Simulation summary

Compound	System	Method	Remark	Result
otherwise Cl-terminated Ge(001)-(2×1)	reaction SiCl4(g) → SiCl3* + Cl* (dissociative adsorption) at the two atoms of one dimer (bare Ge and bare Ge), 2.56 nm² cell	rev-vdW-DF2//r2SCAN+rVV10	r2SCAN+rVV10 missed its lab check on barriers	Ea from the adsorbed state 0.93 eV; ETS − E(separated reactants) 0.35 eV; reverse barrier height Eb,rev 1.31 eV; max(Ej − Ei) over all states i and later states j of the reaction path 0.93 eV
amorphous SiO2 with 4.1 OH per nm²	reaction O-H* + O-Cu(acac)* → (O)2Cu* + Hacac (later ligand exchange; following O-H* + Cu(acac)2 → O-Cu(acac)* + Hacac; the grafted Cu is bonded to one O and one OH of the surface), 1.45 nm² cell	HSE06-D3(BJ)//r2SCAN+rVV10	r2SCAN+rVV10 missed its lab check on barriers; may be largely strain; one patch of a glass that a learned potential made	forward activation energy 0.82 eV; reverse barrier height with respect to the products in their adsorbed state 0.04 eV; Ea,overall incl. desorption (largest energy increase from any state to a later one) 1.84 eV